{"formula": "(11-20)-oriented ordered MgSe0.5Te0.5 surface", "sg": "R3m, no. 160", "case": "film thickness 19.7 Å", "xc": "HSE06", "ionization potential [eV]": 6.22}
{"formula": "Sc2V3O8", "sg": "C2/m", "case": "(100) surface, 5.0 Å film", "xc": "r2SCAN+rVV10", "largest local magnetic moment (spin contribution) [μB]": 1.354}
{"formula": "GaAlSrS4", "sg": "I222, no. 23", "xc": "LDA", "harmonic mean of the directional hole effective masses [mₑ]": 0.826, "modulus of rigidity (Hill average) [GPa]": 27.68, "isotropic Young's modulus in the Voigt–Reuss–Hill (VRH) scheme [GPa]": 68.94, "maximum zone-centre vibrational frequency of the computational cell [cm⁻¹]": 475.6, "ν_VRH": 0.245, "longitudinal acoustic velocity (polycrystalline average) [km s⁻¹]": 4.933}
{"formula": "AgNiS4", "sg": "P2/c, no. 13", "case": "neutral antisite Ni on the Ag sublattice, 24 atoms/cell", "xc": "PBEsol", "density of states within about 0.4 eV of the Fermi energy [states/eV per atom]": 0.509}
{"formula": "(100)-oriented Sn4Au4Cu3In surface", "sg": "C2/m, no. 12", "case": "film thickness 6.6 Å", "xc": "r2SCAN+SOC", "remark": "doubtful: the k-mesh, or the interpolation on it, may be too coarse", "workfunction [eV]": 4.37}
{"formula": "MnTa3", "sg": "Pm-3n, no. 223", "case": "neutral antisite Mn on the Ta sublattice, 32-atom supercell, Mn-rich conditions", "xc": "PBEsol", "formation enthalpy [eV]": 0.14}
{"formula": "Mg2Si", "sg": "Fm-3m", "case": "S substituting for Si, 1 in 16", "xc": "MACE-MPA-0 (machine-learned potential)", "substitutional energy [eV]": -1.68}
{"formula": "Cu2PdSc2", "sg": "P4/mbm, no. 127", "case": "Nb-for-Sc substitution, 1 in every 12 substituted", "xc": "PBEsol", "substitutional energy [eV]": 1.23}
{"formula": "Hf2S (dihafnium sulfide)", "sg": "P-3m1, no. 164", "case": "(11-20) surface plane, film thickness 8.5 Å", "xc": "r²SCAN", "calculated band gap [eV]": 0.00}
{"formula": "(100)-oriented GaPt2YGe surface", "sg": "P4/nmm, no. 129", "case": "film thickness 4.1 Å", "xc": "r2SCAN+SOC", "remark": "doubtful: it includes the strain energy of another functional's geometry", "surface formation energy [J/m2]": 1.18}
{"formula": "NpSe3", "sg": "P21/m", "xc": "HSEsol", "net spin moment [Bohr magnetons per atom]": 0.75}
{"formula": "CaNbBi2O8", "sg": "Cmmm", "case": "(010) surface, 3.6 Å film", "xc": "r²SCAN", "surface formation energy [J/m2]": 1.16}
{"formula": "TaTiMg", "sg": "P4/nmm, no. 129", "case": "Al-for-Mg substitution, 5.56% Al doping", "xc": "PBEsol", "density of states within about 0.4 eV of the Fermi energy [states/eV per atom]": 0.986}
{"formula": "GdNiO3 (gadolinium nickelate)", "sg": "R-3c, no. 167", "xc": "PBEsol+U", "density of states within about 0.4 eV of the Fermi energy [states/eV per atom]": 0.337, "degree of spin polarisation around EF [%]": -8.83, "largest local magnetic moment (spin contribution) [μB]": 6.855}
{"formula": "NbNi2", "sg": "I4/mmm", "case": "(001) surface, 15.6 Å film", "xc": "HSE06", "remark": "doubtful: it includes the strain energy of another functional's geometry", "surface formation energy [J/m2]": 2.57}
{"formula": "(10-10)-oriented SnAuSc surface", "sg": "P6_3mc, no. 186", "case": "film thickness 7.8 Å", "xc": "AM05", "density of states within about 0.2 eV of the Fermi energy [states/eV per atom]": 0.572}
{"formula": "Ti2Ni", "sg": "Fd-3m", "case": "La substituting for Ti (14-fold site), 1 in 16", "xc": "PBEsol", "substitutional energy [eV]": 1.60}
{"formula": "CsCl-type cobalt monosilicide", "case": "vanadium-for-Co substitution, 1 in every 16 substituted", "xc": "r²SCAN", "substitutional energy [eV]": -0.01}
{"formula": "D022 TaAl3", "sg": "I4/mmm", "case": "Au substituting for Ta, 1 in 9", "xc": "HSE06", "substitutional energy [eV]": 1.90}
{"formula": "GaInSrS4", "sg": "I222, no. 23", "xc": "PBEsol+D3(BJ)", "ΔH_mix relative to SrIn2S4 (I422) and SrGa2S4 (I422) [meV/atom]": 2.727}
{"formula": "GaAuAg2F6", "sg": "C2/m, no. 12", "case": "neutral O in an interstitial position, 30 atoms/cell", "xc": "evGW0@r2SCAN", "calculated largest gap near EF [eV]": 2.122, "calculated gap between the highest occupied and lowest unoccupied levels [eV]": 2.122}
{"formula": "(110)-oriented CuNiY surface", "sg": "Pmma, no. 51", "case": "film thickness 9.4 Å", "xc": "r²SCAN", "remark": "doubtful", "density of states within about 0.2 eV of the Fermi energy [states/eV per atom]": 0.599}
{"formula": "AuAgRb2H6", "sg": "I4/mmm, no. 139", "xc": "HSE06", "calculated largest gap near EF [eV]": 2.864, "calculated gap between the highest occupied and lowest unoccupied levels [eV]": 2.864}
{"formula": "ordered ScAs0.5Sb0.5", "sg": "P4/mmm, no. 123", "xc": "r²SCAN", "unit-cell parameter a [angstrom]": 4.024, "cell parameter along the c axis [angstrom]": 5.695, "volumetric mass density [g cm⁻³]": 5.161, "mean distance to the closest neighbouring atom [angstrom]": 2.845, "minimum distance between any two atoms [angstrom]": 2.845}
{"formula": "PdNiGe", "sg": "P4/nmm", "case": "In substituting for Pd, 25% In", "xc": "r²SCAN", "unit-cell parameter a [angstrom]": 3.792, "cell parameter along the c axis [angstrom]": 6.021, "mean distance between the dopant and its 13 nearest neighbours [angstrom]": 2.917, "volume change per atom [%]": 6.952}
{"formula": "AlLaCa2N", "sg": "P4/mmm, no. 123", "case": "neutral vacant Al site, 30-atom cell, μi = μi(pure element)", "xc": "TM", "remark": "doubtful: it includes the strain energy of another functional's geometry", "formation enthalpy [eV]": 0.80}
{"formula": "BaAg2SiSe2Te2", "sg": "C2", "xc": "HISS", "calculated band gap [eV]": 1.46}
{"formula": "ordered SnTe0.25S1.75", "sg": "Fmm2, no. 42", "xc": "r2SCAN+D3(BJ)", "volumetric mass density [g cm⁻³]": 4.177, "mean distance to the closest neighbouring atom [angstrom]": 2.443, "unit-cell parameter a [angstrom]": 7.560, "b lattice parameter [angstrom]": 7.695, "cell parameter along the c axis [angstrom]": 22.60, "mean separation ⟨d⟩ between sulfur and its 2 closest neighbors [angstrom]": 2.422}
{"formula": "AlZn4Ti5", "sg": "P4/mmm, no. 123", "xc": "PBEsol", "remark": "doubtful", "largest local magnetic moment (spin contribution) [μB]": 0.179}
{"formula": "(100)-oriented MnCaAsH surface", "sg": "P4/nmm, no. 129", "case": "film thickness 5.7 Å", "xc": "PBEsol", "workfunction [eV]": 3.20}
{"formula": "NaBeSb", "sg": "P63/mmc", "case": "(11-20) surface, 4.1 Å film", "xc": "SevenNet-l3i5+D3(BJ) (machine-learned potential)", "surface formation energy [J/m2]": 0.87}
{"formula": "(010)-oriented Sr4O3F2 surface", "sg": "C2/m, no. 12", "case": "film thickness 3.6 Å", "xc": "HSE06", "electron affinity [eV]": 1.05}